1. a-InGaZnO4 (cooling rate 3 K/ps), O atom (neighbours Ga at 1.86 Å (which has 4 O), Ga at 1.89 Å (3 O), Zn at 1.96 Å (4 O); 2.89 Å from the defect) at an O vacancy (charge +1; the missing O was bonded to 1 Ga and 2 Zn; nearest metals Ga at 1.8 Å, Zn at 2.1 Å, Zn at 2.1 Å, Zn at 3.2 Å and Zn at 3.5 Å): HSE06 on r2SCAN geometries (remark: not checked against measurements; a learned potential made the glass; this form is never the stable one in HSE06) isotropic ¹⁷O hyperfine coupling -68.4 MHz, principal ¹⁷O hyperfine value (smallest in size) -58.4 MHz, principal ¹⁷O hyperfine value (middle in size) -58.8 MHz, principal ¹⁷O hyperfine value (largest in size) -88.0 MHz